According to optPBE-vdW, Cu2HgSnTe4 in I-42m has a volume of 32 Å³ per atom. At the PBEsol level, Zn6S2TeSe3 in P1 shows a computed band gap of 1.3 eV. At the r2SCAN level, Ta2Ru2CN3 in Pmm2 shows a density of states within about 0.2 eV of the Fermi level of 0.456 states/eV per atom. According to r2SCAN+D3(BJ), Hg3As2I2 in P-1 has a computed band gap of 0.0 eV.